DFT results

compound & symmetry & system & method & max. displacement of host atoms [angstrom] \\
\hline
Hf6PtIn2 & P-62m, No. 189 & neutral interstitial In, supercell size: 27 atoms & DFT (r2SCAN) & 2.021 \\